With WC, we obtain for CrMoW2N4 (P-3m1) (remark: doubtful) a DOS near E_F (about ±0.4 eV) of 0.483 states/eV per atom. Calculations on the point defect V_Pt (q = 0) in L10 FePt (32-atom simulation cell) with rSCAN (remark: not the ground state) yield a DOS near E_F (about ±0.4 eV) of 0.676 states/eV per atom, a net μ_spin per cell of 0.000 μB and a max. atomic spin moment m_s of 3.269 μB. With DFT (PBE), we obtain for the point defect W_Zr in zirconium(III) chloride (P63/mcm) (1 in every 6 substituted) a DOS near E_F (about ±0.4 eV) of 0.390 states/eV per atom. Calculations on NbTiB2 (Amm2) with DFT (LDA) yield a DOS near E_F (about ±0.4 eV) of 0.430 states/eV per atom. Calculations on the point defect V_Si (q = 0) (site 2 of 2) in Ge3Si2C3 (P3m1) (32-atom simulation cell) with GFN1-xTB (tight binding) yield a DOS near E_F (about ±0.4 eV) of 0.139 states/eV per atom. With DFT (PBEsol), we obtain for ThGa2 (P6/mmm) (under -0.75% of biaxial strain in the (0001) plane) (remark: doubtful) a DOS near E_F (about ±0.4 eV) of 0.300 states/eV per atom. With DFT (PBE), we obtain for the point defect Bi_Sb in pyrite-type platinum diantimonide (Pa-3) (doped with 6.25% bismuth) a DOS near E_F (about ±0.4 eV) of 0.214 states/eV per atom. With AM05, we obtain for PdTiZr2Si4 (Pm) a DOS near E_F (about ±0.4 eV) of 0.454 states/eV per atom. With DFT (PBEsol), we obtain for Sn substituting for Hf (next to 4 C and 2 N) in Hf4C3N (Pm-3m) (1 in 16) a DOS near E_F (about ±0.4 eV) of 0.205 states/eV per atom. Calculations on the point defect S_N (next to 6 Zr) in Zr2Hf2CN3 (R3m) (1 in every 12 substituted) with RPBE yield a DOS near E_F (about ±0.4 eV) of 0.264 states/eV per atom. Calculations on Ba2Ag2CS (P-6m2) with DFT (r2SCAN) yield a DOS near E_F (about ±0.4 eV) of 0.166 states/eV per atom. With GFN1-xTB (tight binding), we obtain for the point defect Ge_i (q = 0) in SiGe7 (Cm) (32-atom simulation cell) a DOS near E_F (about ±0.4 eV) of 0.211 states/eV per atom. Calculations on the point defect O_N (site 6 of 6) in Nb3TiHf2N6 (P3m1) (doped with 16.7% oxygen) with DFT (PBE) yield a DOS near E_F (about ±0.4 eV) of 0.359 states/eV per atom. With r2SCAN+D3(BJ), we obtain for the point defect V_Se (q = 0) (next to 3 Sn) in SnNbSe4 (P-3m1) (24-atom simulation cell) a DOS near E_F (about ±0.4 eV) of 0.368 states/eV per atom. Calculations on the point defect C_N (next to 1 Hf, 3 Nb and 2 Ta) in Nb4TaHfN6 (Pm) (1 in every 12 substituted) with DFT (PBE) yield a DOS near E_F (about ±0.4 eV) of 0.304 states/eV per atom. With DFT (LDA), we obtain for the point defect V_Mg (q = 0) (12-fold site) in hexagonal Laves phase Mg2Ca (36-atom simulation cell) a DOS near E_F (about ±0.4 eV) of 0.695 states/eV per atom. With DFT (LDA), we obtain for the point defect Bi_Fe in a sheet of ferrous sulfide (doped with 25% bismuth) a DOS near E_F (about ±0.4 eV) of 0.707 states/eV per atom, a net μ_spin per cell of 0.000 μB and a max. atomic spin moment m_s of 0.000 μB. With rev-vdW-DF2, we obtain for the point defect Li_i (q = 0) in Mo2WNbS8 (Pmm2) (24-atom simulation cell) (remark: doubtful: the cells may differ in a second way, such as a distortion that only some of them made, so their differences needn't come from the stated change) a DOS near E_F (about ±0.4 eV) of 0.182 states/eV per atom. With DFT (PBEsol), we obtain for Fe (Fm-3m) (remark: doubtful) a DOS near E_F (about ±0.4 eV) of 1.611 states/eV per atom. With DFT (r2SCAN), we obtain for the point defect H_N (site 1 of 2) in Hf2CN (P2/m) (1 in every 6 substituted) a DOS near E_F (about ±0.4 eV) of 0.212 states/eV per atom. Calculations on Y substituting for Zr in rock-salt ZrC (Fm-3m) (1 in 16) with DFT (PBE) yield a DOS near E_F (about ±0.4 eV) of 0.167 states/eV per atom. With DFT (LDA), we obtain for the point defect Bi_Hf (site 2 of 2) in ZrHf3N4 (Imm2) (doped with 6.67% bismuth) a DOS near E_F (about ±0.4 eV) of 0.244 states/eV per atom. Calculations on Ti3Hf (Imm2) with DFT (PBE) yield a DOS near E_F (about ±0.4 eV) of 1.177 states/eV per atom. Calculations on the point defect Hf_Zr in D019 Ni3Zr (P63/mmc) (doped with 25% hafnium) with BLYP yield a DOS near E_F (about ±0.4 eV) of 0.349 states/eV per atom.